ZrScRh10 (C2/m) by PBEsol → enthalpy of formation -0.4 eV atom⁻¹
Ba3In4O9 (R32) by r2SCAN → unit-cell edge length a 5.910 Å, c 24.47 Å, crystallographic density Dx 6.832 g/cm³, avg. NN distance rNN 2.252 Å, mean nearest-neighbour (NN) distance of barium for a coordination number of 3 2.722 Å